Mn4FeIr3H (space group #123) by r²SCAN → density 13.00 g/cm³, energy above competing phases 45 meV/atom, cohesive energy 4.90 eV/atom, states at Fermi level 0.44 per eV per atom